First-principles data

Calculations on wurtzite AlN (P63mc, No. 186) with revPBE+D3 yield a lowest zone-centre optic mode frequency (negative when imaginary) of 236.6 1/cm.

With PBEsol, we obtain for a free-standing 2D crystal of As2Te3 (+1.5% uniaxial strain along the shortest lattice vector) a lowest zone-centre optic mode frequency (negative when imaginary) of 37.59 1/cm.

With MACE-MPA-0 (machine-learned potential), we obtain for cubic AlFe3 (Fm-3m, No. 225) a lowest zone-centre optic mode frequency (negative when imaginary) of 192.8 1/cm.

With GFN1-xTB (tight binding), we obtain for tetragonal As2Ga2InP (I-4m2, No. 119) a lowest zone-centre optic mode frequency (negative when imaginary) of 39.24 1/cm.

With SevenNet-l3i5 (machine-learned potential), we obtain for BaSc2ZrO6 (I-42m) a lowest zone-centre optic mode frequency (negative when imaginary) of -233.7 1/cm.

Calculations on hexagonal SnTe4W (P-6m2, No. 187) with LDA yield a lowest zone-centre optic mode frequency (negative when imaginary) of 14.72 1/cm.

Calculations on orthorhombic Cd2Mg2SeTe3 (Fmm2, No. 42) with PBEsol yield a lowest zone-centre optic mode frequency (negative when imaginary) of 41.58 1/cm, an average electronic part of the relative permittivity of 6.785 and an orientationally averaged refractive index in the long-wavelength limit of 2.605.

Calculations on wurtzite CGe with PBEsol yield a lowest zone-centre optic mode frequency (negative when imaginary) of 149.3 1/cm.